Simulation summary

[r²SCAN] Ti₂NbRh [P4/mmm, #123]: absorption cross section per unit volume of a small sphere in water from 400 to 700 nm = 13 μm²/μm³, absorption cross section per unit volume of a small sphere in water from 700 to 1350 nm = 3.7 μm²/μm³
[r²SCAN] YPt2In [P63/mmc]: L* value = 76, CIE 1976 a* coordinate = 1, CIE 1976 b* coordinate = 6, CIELAB chroma C* = 6
[r²SCAN] LaZn₂Al [Cmcm, #63]: plasma energy ħω_p = 3.10 eV, rms Fermi velocity ⟨v_F²⟩^(1/2) = 5.25 ×10⁵ m/s, product of resistivity and mean free path = 28.3 ×10⁻¹⁶ Ω m², minimum plasma energy ħω_p = 2.82 eV, maximum Drude plasma frequency = 3.36 eV, product of resistivity and electron mean free path along the most favourable axis = 23.3 ×10⁻¹⁶ Ω m²
[r²SCAN] MoMn2P12 [C2/c]: electron effective mass m* = 0.80 mₑ
[r²SCAN] Sr₂InTaO₆ [P2₁/c, #14]: principal EFG component Vzz at the Sr site = -4.33 ×10²¹ V/m², ηQ(Sr) = 0.61, magnitude of CQ(Sr) = 31.9 MHz, Sr NQR frequency ν_NQR (highest line) = 5.15 MHz, principal EFG component Vzz at the In site = 0.90 ×10²¹ V/m², ηQ(In) = 0.30
[HSE06] C₄H₁₂O₃P₂ [C2/c, #15]: theoretical minimum direct energy gap = 7.32 eV, theoretical Eg^SOC = 7.32 eV
[r2SCAN+rVV10] C9H11ClN4 [P-1]: principal EFG component Vzz at the Cl site = 34.5 ×10²¹ V/m², ηQ(Cl) = 0.21, magnitude of CQ(Cl) = 68.2 MHz, Cl NQR frequency ν_NQR (highest line) = 34.3 MHz
[r2SCAN+rVV10] Cs₄La₃SmSe₈ [R3̄m, #166]: volume = 35.1 Å³/atom